DFT results

With r2SCAN, we obtain for a (10-10)-oriented surface of LaPd2Hg3 (P6/mmm) a work function Φ of 3.97 eV.
With r2SCAN, we obtain for the (211) surface of Pd2InSn (Fm-3m) a work function Φ of 4.48 eV.
With r2SCAN, we obtain for a (110)-oriented surface of La5AuTe4 (I4/m) a work function Φ of 2.97 eV.
With r2SCAN, we obtain for the (210) surface of MoNiB2 (Pnma) (no spin) a work function Φ of 4.85 eV.
With r2SCAN, we obtain for a (111)-oriented surface of tungsten hemicarbide (W2C) (Pbcn) a work function Φ of 4.17 eV. Experiment gives W2C (phase not stated) a work function of 4.58 eV (Richardson value, A = 190 A/cm2K2, thermionic emission).
Calculations on a (100)-oriented surface of YCoC (P4/mmm) with r2SCAN yield a work function Φ of 3.60 eV.
Calculations on a (021)-oriented surface of Ba16CuZn3Ga4N16 (Pmmm) with r²SCAN+rVV10 yield a work function Φ of 2.14 eV.
Calculations on a (201)-oriented surface of LiGa2Al (P4/mmm) with r2SCAN yield a work function Φ of 3.81 eV.
Calculations on the (01-15) surface of HfTi2Nb4Mo (R-3m) with PBEsol yield a work function Φ of 4.20 eV.
Calculations on a (11-26)-oriented surface of Rb3Au3Zn4 (P-3m1) with LDA yield a work function Φ of 3.14 eV.
With r²SCAN+rVV10, we obtain for the (01-18) surface of Po2Te3 (R-3m) a work function Φ of 4.59 eV.
With r2SCAN, we obtain for the (01-12) surface of AgZn7Al4 (P-3m1) a work function Φ of 4.26 eV.
Calculations on a (10-13)-oriented surface of Mn3CoPd2 (P-3m1) with r2SCAN yield a work function Φ of 4.16 eV.
With r2SCAN, we obtain for the (010) surface of Sc2NiS (Cmcm) (no spin) a work function Φ of 3.33 eV.
Calculations on a (11-20)-oriented surface of Co2AlSi2 (P3m1) (NM calculation) with r2SCAN yield a work function Φ of 4.96 eV.
Calculations on a (211)-oriented surface of ThRu3C (Pm-3m) with r²SCAN+rVV10 yield a work function Φ of 3.78 eV.
Calculations on the (101) surface of Nb2Cr2C3 (C2/m) with r2SCAN yield a work function Φ of 3.81 eV.
With r2SCAN, we obtain for a (0001)-oriented surface of Hf3Be2C4 (R-3m) a work function Φ of 4.00 eV.
With PBEsol, we obtain for a (211)-oriented surface of Nb6AlSn (Pm-3) a work function Φ of 3.99 eV.
Calculations on a (001)-oriented surface of LiMg2Ga4 (I4/mmm) with r2SCAN yield a work function Φ of 4.58 eV.
Calculations on a (101)-oriented surface of MoTc4BeSi2 (I4/mcm) with r2SCAN yield a work function Φ of 4.70 eV.
With r²SCAN+rVV10, we obtain for a (10-10)-oriented surface of scandium monosulphide (ScS) (P63/mmc) a work function Φ of 3.69 eV.
Calculations on a (010)-oriented surface of Na4Pd2O (C2/c) with PBEsol yield a work function Φ of 2.31 eV.
With r2SCAN, we obtain for a (100)-oriented surface of SrRhSi3 (I4mm) a work function Φ of 3.68 eV.